First-principles data

CaBi2NbO8 (Cmmm) / r2SCAN / V$_{zz}$ at the Ca nucleus 4.03 ×10²¹ V/m² / EFG asymmetry (Ca) 0.33 / magnitude of the Ca quadrupole coupling constant 3.98 MHz / highest NQR transition frequency for Ca 0.843 MHz / V$_{zz}$ at the Bi nucleus 16.5 ×10²¹ V/m² / EFG asymmetry (Bi) 0.65
Ni$_{2}$Mo$_{3}$O$_{8}$ (P6$_{3}$mc, no. 186) / r2SCAN+U / bulk modulus 189 GPa